PET-MAD-S 1.6 (machine-learned potential) predicts that Cd3Hg2S5 in Imm2 has a bulk modulus of 58 GPa.
hybrid DFT (HSE06) gives the (100) surface of Sr2MgSb2 in Cmc2_1, no. 36 (t_film = 7.1 Å) an ionization energy of 4.03 eV.
rev-vdW-DF2 predicts that Pd4TeSe3I8 in Cm, no. 8 (remark: doubtful: the cell and its end members may not have kept one structure) has an energy of mixing from PdTeI2 and PdSeI2 in the P21/m structure of -0.882 meV/atom.
DFT (r2SCAN) predicts that the (001) surface of Ba5As2 in C2/c, no. 15 (t_film = 8.6 Å) has a work function of 2.37 eV.
DFT-PBEsol predicts that the (001) surface of V3W3Mo in P-1, no. 2 (t_film = 12.1 Å) has a density of states within about 0.2 eV of the Fermi level of 0.815 states/eV per atom.
DFT (LDA) predicts that Pb substituting for Mg (14-fold site) in Mg3La4Ge in P4/mmm (1 in 12) (remark: doubtful: it includes the strain energy of another functional's geometry) has a substitution energy of -1.19 eV.
DFT (r2SCAN) predicts that PtNb2Te6 in C2/m, no. 12 has a density of states within about 0.4 eV of the Fermi level of 0.286 states/eV per atom.
DFT (LDA) gives Ni12Sn3Bi in P4/mmm, no. 123 a formation energy of -0.05 eV/atom.